With GGA-PBEsol, we obtain for NaLiMnI2Br2 [C2] (remark: doubtful: the cell and its end members may not have kept one structure) a mixing enthalpy with respect to I-4 NaLiMnI4 and I-4 NaLiMnBr4 of -5.719 meV/atom.
Calculations on a (11-20) slab of LaZnAsN [P63mc] (6.0 Å film) with GGA-PBEsol yield an electron work function of 4.15 eV.
Calculations on LaY2BiTe2 [C2/m] with PET-OMAD-S (machine-learned potential) yield an isotropic shear modulus μ (Hill approximation) of 21.82 GPa, a modulus of elasticity (Hill average) of 58.44 GPa, a mixing enthalpy with respect to Immm Y3BiTe2 and Immm La3BiTe2 of 6.771 meV/atom, a Hill-averaged Poisson ratio of 0.339, a longitudinal wave speed c_L in a polycrystal of 3.545 km s⁻¹ and an isotropic aggregate V_S of 1.748 km s⁻¹.
Calculations on Np2Rh2In [P4/mbm] with PBEsol+SOC yield a DOS within ~0.2 eV of E_F of 2.240 states/eV per atom, a maximum site-projected spin moment of 2.809 Bohr magnetons and a maximum magnitude of the site-projected orbital moment of 2.688 Bohr magnetons.
With r²SCAN, we obtain for the (010) surface of CuBSSe [Cc] (7.2 Å film) an IP of 5.25 eV.
With DFT-LDA, we obtain for a neutral Tl-on-Te antisite defect (TlTe) (site 2 of 2) in Tl2Cu2GeTe4 [Fmm2] (36-atom cell, from the pure elements) (remark: doubtful: it includes the strain energy of another functional's geometry) an E_f of 0.96 eV.
Calculations on a (100) slab of Zr3Cr2N5 [C2/m] (13.1 Å film) with GGA-PBEsol yield a nearest-neighbor distance averaged over all atoms of 2.082 angstrom, a vertical distance between the film's topmost and bottommost nuclei of 12.09 angstrom and a separation of the closest pair of atoms of 1.960 angstrom.
With HSE, we obtain for a (10-11) slab of Nb3N2 [R-3c] (4.3 Å film) an electron work function of 3.15 eV.
With rVV10, we obtain for a S atom occupying a C lattice site (S_C) in V4ZnGeC2 [P-6m2] (1 in 8) (remark: doubtful: it includes the strain energy of another functional's geometry) a ΔE_sub of 1.06 eV.
With BEEF-vdW, we obtain for a neutral Nb vacancy (VNb) in TiNbSi4 [C2/m] (36-atom cell) a DOS within ~0.4 eV of E_F of 0.333 states/eV per atom.
With r²SCAN, we obtain for a thin film exposing the (110) face of Hf2Au3 (about 7 Å thick, with Hg for the outermost Au) a DOS within ~0.2 eV of E_F of 1.086 states/eV per atom.
Calculations on LuHf2In5 [Cmmm] with HSE yield a formation energy per atom of -0.20 eV/atom.
Calculations on a (010) slab of WRhPt3Ni [Cmcm] (14.0 Å film) with r²SCAN yield a DOS within ~0.2 eV of E_F of 1.020 states/eV per atom.
Calculations on a (010) slab of Ca2AlBiO6 [P21/c] (5.6 Å film) with r²SCAN+D3(BJ)-ATM yield an IP of 5.35 eV.
Calculations on CrSeI [P21/m] with HSE yield a net spin moment of 1.00 μB/atom.
With GGA-PBEsol, we obtain for Si substituting for Al (site 1 of 4) in Al2BP3 [Cm] (1 in 24) a calculated widest gap in the density of states around E_F of 0.749 eV and a calculated E_gap (HOMO-LUMO) of 0.000 eV.
Calculations on a (010) slab of In3Se4 [C2/m] (9.9 Å film) with GGA-PBEsol (remark: doubtful: a missing or small moment may come from starting with too little spin, or none) yield a DOS within ~0.2 eV of E_F of 0.111 states/eV per atom.
Calculations on the (010) surface of SrBiO2Br [P21/m] (4.2 Å film) with HSE12 yield a calculated lowest direct band-gap energy E_dir of 4.598 eV.
Calculations on a (0001) slab of La2O3 [R-3c] (10.3 Å film) with r²SCAN yield a surface energy σ of 1.06 J/m².
With GGA-PBEsol, we obtain for a neutral Zr vacancy (VZr) in Zr2Pd9Cu [P4/mmm] (24-atom cell, from the pure elements) an E_f of 5.37 eV.
With LAK, we obtain for a Sr atom occupying a K lattice site (SrK) (6-fold site) in K3ReH6 [Fm-3m] (1 in 12) a net magnetic moment of the simulation cell (spin only) of 7 Bohr magnetons and a maximum site-projected spin moment of 2.093 Bohr magnetons.
With GGA-PBEsol, we obtain for a neutral Rh vacancy (VRh) in La2RhGe [Amm2] (24-atom cell, from the pure elements) an E_f of 1.45 eV.
Calculations on MnAg7AuCu2 [Cm] with r²SCAN yield a net spin moment of 0.40 μB/atom.
With GGA-PBEsol, we obtain for the (010) surface of La3PtCu [C2/m] (8.1 Å film) an electron work function of 3.00 eV.
With r²SCAN, we obtain for Cs2NiCl5 [I4mm] a V/N of 33.0 Å³/atom.
With r²SCAN, we obtain for Mg6SSe5 [C2/m] a hole eff. mass (directional harmonic avg.) of 0.423 m_e, an isotropic shear modulus μ (Hill approximation) of 48.43 GPa, a modulus of elasticity (Hill average) of 117.8 GPa, a Hill-averaged Poisson ratio of 0.216, a longitudinal wave speed c_L in a polycrystal of 5.793 km s⁻¹ and an isotropic aggregate V_S of 3.487 km s⁻¹.
With HSEsol, we obtain for a (100) slab of BaCaZn [P4/nmm] (9.6 Å film) (remark: doubtful) a DOS within ~0.2 eV of E_F of 0.839 states/eV per atom.
Calculations on Ca3Hf2TiIr3Ga3 [Imm2] with r²SCAN yield a V/N of 17.3 Å³/atom.
With HISS, we obtain for Rb3NbSe2Te2 [Fmm2] a calculated VBM–CBM gap of 2.43 eV.
With r²SCAN, we obtain for a neutral Zn vacancy (site 2 of 3) in Be3CdZn3S7 [R3m] (42-atom cell) a mean radial shift ⟨Δr⟩ of the defect's first neighbours (negative if inward) of -0.081 angstrom and a maximum displacement of a host atom from its unrelaxed position of 0.132 angstrom.
Calculations on a free-standing 2D crystal of HgTeCl [P-1] (1 layer) with mBEEF yield a hole eff. mass (directional harmonic avg.) of 0.241 m_e.
Calculations on Pd2CuIn3 [P4/mmm] with HSE yield a DOS within ~0.4 eV of E_F of 0.241 states/eV per atom.